DFT results

monoclinic HfO₂ in P2₁/c, W replacing Hf, total spin moment of 2 μB in the -2 charge state and 1 μB in the -3 charge state, with a metastable structure in the -2 charge state / DD-r2SCAN (remark: one charge is never the lowest (negative U); the same atoms are lower as another defect; such values missed their lab check) / relaxation energy (charge -2, from the geometry of charge -3): 1.39 eV